Crystal & Space group & Theory & K_0 [GPa] \\
\hline
Ti4Cu2O & Fd-3m, No. 227 & r²SCAN & 166 \\
RaSrWO5 & Pnma, No. 62 & r²SCAN & 91 \\
TlCa5Co2(SeO3)8 & P2/c, No. 13 & r2SCAN+U & 51 \\
Laves phase Ti2Ni3Si & - & r²SCAN & 198 \\
double perovskite Ba2CaIrO6 & - & r²SCAN & 122 \\
Hf2Bi2N & P-3m1, No. 164 & r²SCAN & 45 \\
SrGaSbO & P6_3mc, No. 186 & r2SCAN+rVV10 & 56 \\
NiTe3 & P-3m1, No. 164 & r2SCAN+rVV10 & 46 \\